Computed values

According to PW91, ScAlBr₂Cl₄ in P-1, triclinic (remark: doubtful: it includes the strain energy of another functional's geometry) has an enthalpy of mixing ΔH_mix from the R-3 end members ScAlCl₆ and ScAlBr₆ of 8.668 meV/atom.